DFT-r2SCAN run on Y2ZrIn (P4/mmm) finished: reflectivity (450 nm) = 46 %, reflectivity (550 nm) = 56 %, reflectivity (633 nm) = 58 %, reflectivity (650 nm) = 59 %
DFT-r2SCAN run on Ti6Si2B (P-62m) finished: reflectivity (450 nm) = 42 %, reflectivity (550 nm) = 43 %, reflectivity (633 nm) = 61 %, reflectivity (650 nm) = 61 %